Computed values

When a Mo adatom on bare InP(110) is calculated with DFT-PBEsol (remark: the same calculation in r2SCAN+rVV10 missed its lab check on metal adatoms; the adatom is metastable, as it's lower once it enters or rearranges the surface; it lies within the top layers, so is no ordinary adatom; functionals disagree on its spin), the Eb of the adatom relative to the free atom (negative = bound) is -3.909 eV.
We ran r2SCAN ΔSCF on r2SCAN+rVV10 geometries on a Cl atom (bonded to Sn) of intact adsorbed SnCl4 on bare RuAl(110) (coverage 1.00 per nm²) (remark: not checked against measurements; partly dissociated, with a bond stretched by over 18%; at best metastable, as a reacted form is lower) and found that its initial-state contribution to the Cl 2p3/2 core-level shift relative to Cl bonded to Sn in gas-phase SnCl4, with the work function of the adsorbate-free surface added is -1.31 eV.
We ran r2SCAN+rVV10 on P(NMe2)3 adsorbed on α-cristobalite SiO2(101) with 4.9 single silanols per nm² (molecular adsorbate, areal density 0.61 nm⁻²) and found that its shortest hydrogen bond donated by surface O-H groups, H···N distance is 1.59 Å, its largest change in d(P–N) from the free to the adsorbed molecule is 0.041 Å and its largest change in d(C–N) from the free to the adsorbed molecule is 0.019 Å.
We ran ωB97M-V//ωB97X-D3(BJ) on the loss of neutral SH from gas-phase Ge(SH)⁻ to give Ge⁻ (remark: not checked against measurements) and found that its reaction energy for dissociation at 0 K is 3.07 eV.